Simulation summary

1. initially bare TiN(100), then modified (N replaced by 2 O: 1.4 per nm²), recoil ejection of TiO2 from the surface, kick along the outward normal to the group TiO2 as a whole with ligands that it shared with its neighbours, which has 4 Ti-N and 4 O-Ti bonds to the surface and whose Ti lies 1.65 Å below the highest atom, 0.71 nm² cell at 0 K: r2SCAN molecular dynamics (remark: not checked against measurements) estimated final outward KE of escaped TiO<sub>2</sub> following a recoil of 13.15 eV 0.91 eV, estimated final outward KE of escaped TiO<sub>2</sub> following a recoil of 16.79 eV 4.80 eV